Calculated properties

Q: What does a mean-field microkinetic model on optB88-vdW//rev-vdW-DF2 (worse than guessing on published processes) give for two-step Ir-on-Ir(111) thermal ALD (first Ir(MeCp)(1,3-cyclohexadiene), then NH3) (doses: 10 Pa for 2 s then 100 Pa for 10 s, with 5 s purges, chd: 1,3-cyclohexadiene) (remark: this model missed its lab check; the model has no sink for the precursor's carbon, so any that stays limits growth; no growth of Ir, with solid C favoured; that may be false, as this functional puts deposition too far uphill)?
A: The net per-cycle Ir growth at 300 °C is 0.018 atoms/nm².